Calculated properties

At the DFT-LDA level, wurtzite GaP shows an E − E$_{ZB}$ of 8.67 meV per atom. According to GGA-PBE, AlSb [P63/mmc] (remark: doubtful: it includes the strain energy of another functional's geometry) has an E − E$_{ZB}$ of 198.2 meV per atom.